Simulation summary

Crystal & Case & Functional & Remark & Energy of the crystal that it was cut from relative to the bulk monoclinic (P21/c) phase [meV per cation] \\
\hline
a free-standing (001) film of 6 cation layers cut from tetragonal (P42/nmc) HfO2 & indexed on a 3.6 × 3.6 × 5.2 Å cell, with 1 H2O taken up on each face per 25 Å² cell & HSE06 on r2SCAN+rVV10 geometries & not checked against measurements & 154.7 \\